First-principles data

Crystal	Symmetry	System	Functional	Remark	Result
CoSi2	No. 225	randomly located oxygen interstitial defects (O_i), 2.9 per 100 lattice sites	LDA on PBEsol geometries	-	g(EF), electronic density of states per atom at the Fermi level 0.30 states/(eV atom)
alpha-Al2O3	No. 167	Cd(Al), charge -1, no free-carrier scattering, 1e20 defects/cm³, averaged over directions	HSE06 (partly with r2SCAN force constants) + T-matrix and Boltzmann transport	the same calculation in r2SCAN missed its lab check on dopants that give free carriers; the defect's scattering is probably a little low; may not be converged in the phonon mesh	relative reduction in κph (300 K) 28 %; Δ(1/κ) at room temperature 11 m K/kW
amorphous SiO2 with 4.1 OH per 100 Å² of surface	-	reaction C2H2N3* + H* → triazole at a full inhibitor layer of 1,2,4-triazole (bound by triazole + OH* → C2H2N3* + H2O; 3.4 per nm²), 1.45 nm² cell	HSE06-D3(BJ)//r2SCAN+rVV10	r2SCAN+rVV10 missed its lab check on layers' densities and losses; one patch of a glass that a learned potential made; the slab has a lower form	energy of reaction to the separated products 1.97 eV
separation of gas-phase Cu(CO) into neutral Cu and CO fragments	-	-	PBE0-D3(BJ)//ωB97X-D3(BJ)	not checked against measurements	ΔE_diss(0 K) 0.54 eV
anatase TiO2 with 2 La for Ti and 1 Mo for Ti in 8 formula units	-	lowest arrangement found, stress-free, space group P1, the ideal anatase cell's axes a ≤ b, single domain at 0 K and fixed strain	DFT (PBEsol)	the same calculation in r2SCAN+rVV10 missed its lab check; the anatase cell is probably only metastable; the anatase cell is partly reconstructed; the cell is polar, so this may be a frozen ferroelectric's response	lowest principal static k-value 17.1; principal static dielectric constant ε2 (ε1 ≤ ε2 ≤ ε3) 30.1; max. principal static k-value 45.5
non-crystalline In–Ga–Zn oxide with [In]:[Ga]:[Zn] = 2:3:1	-	H atom (neighbours Ga at 1.63 Å (which has 3 O), In at 2.07 Å (4 O); nearest O at 2.61 and 2.69 Å) at an O vacancy holding one H (charge 0; as H on metal; the missing O was bonded to 1 In and 2 Ga; nearest metals Ga at 1.9 Å, In at 1.9 Å, Ga at 2.1 Å, Ga at 3.1 Å and Ga at 3.6 Å)	HSE06 on r2SCAN geometries	not checked against measurements; a learned potential made the glass; this form is never the stable one in HSE06	isotropic hyperfine coupling a_iso(¹H) 91 MHz; smallest-magnitude principal value of the ¹H hyperfine tensor 78.0 MHz; intermediate-magnitude principal value of the ¹H hyperfine tensor 79.0 MHz; principal hyperfine parameter Aii of ¹H (largest in magnitude) 115 MHz
monoclinic HfO2	-	Ag(i), net spin 1 μB at charge +2 and 0 μB at charge +1	DD-r2SCAN	the host also self-traps holes; such values missed their lab check	vertical transition energy for radiative hole capture, initial charge state +1 0.48 eV; vertical optical ionization energy, hole to the valence band, initial charge state +2 3.47 eV
non-crystalline In–Ga–Zn oxide with [In]:[Ga]:[Zn] = 2:2:1	-	O atom (bonded to 3 In; 3.63 Å from the defect) at interstitial H (charge -1; as a hydroxyl; nearest metals Ga at 2.3 Å, Ga at 2.8 Å, In at 2.9 Å, Zn at 2.9 Å and In at 3.3 Å)	r2SCAN meta-GGA	such values missed their lab check; a learned potential made the glass; metals trap two of the electrons, and in HSE06 such forms are almost never as stable as charge +1; includes a lasting rearrangement of the glass	C_Q (e²qQ/h) of ¹⁷O 3.92 MHz; asymmetry parameter of the nuclear quadrupole interaction 0.17
zinc-blende SiGe	F-43m	vacancy of Si next to interstitial H, an ordered alloy, charge 0, Cs symmetry, local vibrational mode: the highest of 3, mainly a stretch of Ge-H	HSE06 at r2SCAN's lattice	-	harmonic vibrational frequency (64-site supercell, single k-point) 2011 cm⁻¹
the reaction CH3C* → CH3* + C* on Ru(10-11)	-	-	RPBE//rev-vdW-DF2	not checked against measurements	energy change of the surface reaction, each species adsorbed on its own 0.11 eV
gaseous SiMeCl3	-	name: trichloro(methyl)silane	ωB97M-V//ωB97X-D3(BJ)	-	chlorine 3p content of the orbital vacated by vertical electron removal 85 %; carbon 2p content of the orbital vacated by vertical electron removal 12 %; root-mean-square radius of the orbital emptied on vertical ionisation 2.2 Å
the aqueous equilibrium [Au(H2O)2]⁺ + Cl⁻ ⇌ [AuCl(H2O)] + H2O	-	-	ωB97M-V/SMD//B3LYP-D4 with 12 explicit outer waters	this method missed its lab check; the method's mean absolute error on like measurements is 1.8 log units	common logarithm of the equilibrium binding constant at 25 °C 7.4; standard Gibbs free energy of reaction at 25 °C -42.4 kJ mol⁻¹